Simulation summary

*CH3CH(CH3)OH → *CH3CH(CH3)O + *H over Rh(111)
functional: RPBE//rev-vdW-DF2
remark: not checked against measurements
reaction energy E_rxn, non-interacting separate adsorbates: 0.01 eV

surface reaction cyclo[CH2CH2CH2CHCH](ads) → cyclo[CH2CH2CHCHCH](ads) + H(ads) on Ru(10-15)
functional: RPBE//rev-vdW-DF2
remark: not checked against measurements
reaction energy E_rxn, non-interacting separate adsorbates: -0.35 eV

surface reaction C2H2(ad) → 2 CH(ad) on the Si-terminated (011) face of PtSi (lattice constants b < a < c)
functional: RPBE//rev-vdW-DF2
remark: not checked against measurements; the surface itself rearranges
reaction energy E_rxn, non-interacting separate adsorbates: 2.06 eV

Cu(111) whose terrace holds 4.6 Cl atoms per nm², etch step *CuCl + *Cl → CuCl2(g) (the Cu is an adatom, and takes Cl from the terrace), 0.88 nm² surface cell
functional: rev-vdW-DF2//r²SCAN+rVV10
remark: not checked against measurements
energy change of the surface reaction up to the adsorbed products, without desorption: -0.36 eV

*BHF → *BH + *F over Mo(110)
functional: RPBE//rev-vdW-DF2
remark: not checked against measurements
reaction energy E_rxn, non-interacting separate adsorbates: 0.31 eV

a-SiCN:H with 21 at.% H (modeled as Si46N32C26H28), reaction Si-N + HF → Si-F + H-N of one molecule with one Si-N bond, minimum over the sampled bonds of this type
functional: rev-vdW-DF2 on r²SCAN+rVV10 geometries
remark: the same calculation in r2SCAN+rVV10 missed its lab check on reaction energies; the glass is a bond-switching model; this glass's gap and easiest reactions may be those of defects
energy change on reaction, starting from the free gas and the gas-free glass (negative when favoured): -1.95 eV

amorphous Al2O3 with 7.2×10¹⁴ OH/cm², reaction SiMe(NMe2)3 → SiMe(NMe2)2* + NMe2* (SiMe(NMe2)3 = tris(dimethylamino)(methyl)silane), 1.11 nm² supercell
functional: optB88-vdW//r²SCAN+rVV10
remark: not checked against measurements; one patch of a glass that a learned potential made; other bonds change too; the slab has a lower form
reaction energy with the products still adsorbed, referenced to the separated reactants: -1.43 eV

amorphous SiO2 with 4.1×10¹⁴ OH/cm², reaction OH* + nPrCOOH → C4H7O2* + H2O (nPrCOOH = butanoic acid), 1.45 nm² supercell
functional: r²SCAN+rVV10
remark: not checked against measurements; one patch of a glass that a learned potential made; the slab has a lower form
reaction energy with the products still adsorbed, referenced to the separated reactants: -0.70 eV
ΔE_rxn (separated reactants → separated products): -0.08 eV
desorption energy of the gaseous by-product: 0.62 eV

amorphous HfO2 with 6.7×10¹⁴ OH/cm², reaction [C4H10O3P]H* + HfCl4 → [C4H10O3P]HfCl3* + HCl at a full inhibitor layer of butylphosphonic acid (bound by BuPO3H2 + OH* → PC4H10O3* + H2O; 3.3 per nm²), 1.19 nm² supercell
functional: r²SCAN+rVV10
remark: not checked against measurements; one patch of a glass that a learned potential made; the separated products may be too high
ΔE_rxn (separated reactants → separated products): -0.67 eV

Ir(CH2CHCH2)(CO)3* + O* → Ir(CH2CHCH)(CO)3* + OH* step on the (111) surface of Ir
functional: r²SCAN+rVV10//rev-vdW-DF2
remark: this method puts whole depositions too far uphill; a bond is so stretched that an adsorbate may be little more than its pieces; a ligand is bound by another atom than usual
reaction energy E_rxn, non-interacting separate adsorbates: 0.26 eV

non-crystalline Si3N4 with 4.3 surface NH2 and 4.3 surface NH per square nanometer, reaction NH2* + iPrOH → OiPr* + NH3 (iPrOH = isopropanol), 1.16 nm² supercell
functional: ωB97M-V//r²SCAN+rVV10
remark: not checked against measurements; its edge-sharing tetrahedra may be unusually reactive; one patch of a glass that a learned potential made; the slab has a lower form
reaction energy with the products still adsorbed, referenced to the separated reactants: -1.26 eV
ΔE_rxn (separated reactants → separated products): -0.74 eV
desorption energy of the gaseous by-product: 0.51 eV

a-As2Se3, reaction As-Se + H2O → As-OH + H-Se of one molecule with one As-Se bond, mean from a sample of 3 typical bonds
functional: rev-vdW-DF2 on r²SCAN+rVV10 geometries
remark: the same calculation in r2SCAN+rVV10 missed its lab check on reaction energies; a learned potential made the glass; at some sites the attacked bond doesn't fully break
energy change on reaction, starting from the free gas and the gas-free glass (negative when favoured): 0.74 eV